{"formula": "Mg3MoN4", "sg": "No. 31", "case": "+1.5% biaxial (010) strain at constant perpendicular cell length", "xc": "r²SCAN", "remark": "doubtful", "mean electron effective mass [electron masses]": 2.59}
{"formula": "As2AuCuO2Se2", "sg": "No. 115", "xc": "r²SCAN", "density [g/cm³]": 7.989, "mean distance to the nearest neighbour [Å]": 2.388, "lattice constant a [Å]": 3.675, "lattice constant c [Å]": 9.240, "mean distance from the As site to its 4 nearest neighbours [Å]": 2.137}
{"formula": "C12H14Ru", "sg": "No. 19", "case": "P = 3 GPa", "xc": "rVV10", "lowest optical phonon at the zone centre (negative if imaginary) [cm⁻¹]": 47.48}
{"formula": "ordered Cd0.75Hg0.25Se", "sg": "No. 25", "xc": "GW (G₀W₀@HSE06)", "calculated smallest direct gap [eV]": 1.042}
{"formula": "Ba2RhZnSe6", "sg": "Fm-3m", "xc": "MACE-MPA-0 (machine-learned potential)", "formation energy [eV per atom]": -0.84}
{"formula": "CTaTi2", "sg": "No. 194", "case": "P = 5 GPa", "xc": "r²SCAN", "volume [Å³ per atom]": 13.9}
{"formula": "ordered Zr0.5Ti0.5Se2", "sg": "No. 12", "xc": "DFT-LDA", "formation energy [eV per atom]": -1.09}
{"formula": "Mn2FeAl3", "sg": "P4/mmm", "case": "-2% biaxial strain in the (001) plane", "xc": "GGA-PBEsol", "volume [Å³ per atom]": 12.0}
{"formula": "LaCu2AsP", "sg": "Cmcm", "xc": "PET-OMat-S (machine-learned potential)", "formation energy [eV per atom]": -0.70}
{"formula": "Mn4Ti5W", "sg": "No. 123", "case": "P = 16 GPa", "xc": "r²SCAN", "change in volume [%]": -6.960}
{"formula": "CoPd2PtSi5", "sg": "No. 156", "case": "uniaxial strain ε = +1.5% along [0001]", "xc": "rMS-RPBEl", "density of states within about 0.2 eV of the Fermi level [states/eV per atom]": 0.348}
{"formula": "Cr2HfN5Ti2", "sg": "No. 160", "case": "R3m configuration, 10% heteroatomic pairs", "xc": "GGA-PBEsol", "remark": "not the ground state", "formation energy [eV per atom]": -1.31}